DFT results

rev-vdW-DF2 gives cyclo[C(CH3)(SiI)CHCHCHCH] adsorbed on Si-terminated PtSi(011) (axes b < a < c) a d_min(Si–Pt), adsorbate Si to surface Pt of 2.40 angstrom, a d_min(I–Si), adsorbate I to surface Si of 2.75 angstrom, a d_min(C–Si), adsorbate C to surface Si of 1.95 angstrom, a max. C-C bond length (adsorbate) of 1.58 angstrom, a C–Si bond length in the adsorbate of 1.95 angstrom and a Si–I bond length in the adsorbate of 2.74 angstrom.
r²SCAN+rVV10 gives trisilylamine adsorbed on bare Pt(111) (coverage 0.94 per nm², reacted: split into Si3NH3 (on Pt) and 6 × H (on Pt), 6 Si-H bonds opened) a d_min(Si_ads-Pt_surf) of 2.30 angstrom, a d_min(N_ads-Pt_surf) of 2.37 angstrom and a d_min(H_ads-Pt_surf) of 1.72 angstrom.